Compound  Space group  Case  Theory  Remark  Height of N above the film's highest atom [Å]  Shortest distance from adsorbed N to Al [Å]  Shortest distance from adsorbed N to Ni [Å]
NiAl  Pm-3m, no. 221  freestanding 1.21-nm-thick (110)-oriented thin film, 6 atomic layers, with 8.6 N atoms/nm² adsorbed in an ordered layer on the top face  DFT (r2SCAN)  the adsorbed layer is unstable against desorbing as molecules  0.62  1.78  1.79